Calculated properties

Cs2WBr3Cl3 (space group R3m), 1 + 1 superlattice by GGA-PBE → volume 35 Å³/atom
Hf₂TaNbC₂N₂ (space group R3m), superlattice with 2/2 periodicity by PET-OMat-S (machine-learned potential) → volume 12 Å³/atom
AlGaN2 (space group P3m1), 1 + 1 superlattice by GGA-PBEsol → volume 11 Å³/atom
ZrNbCN (space group P4mm), superlattice with 4/4 periodicity by MACE-MPA-0 (machine-learned potential) → volume 12 Å³/atom